Calculated properties

According to r2SCAN, LuLi2GaS4 (I-4, No. 82) has a lattice constant a of 5.671 Å, a c-axis lattice parameter of 11.07 Å, a calculated density of 3.607 g/cm^3 and an avg. NN distance r_NN of 2.364 Å.
According to r2SCAN, MgZnIn4O8 (F-43m, No. 216) has an E_form of -1.94 eV atom⁻¹.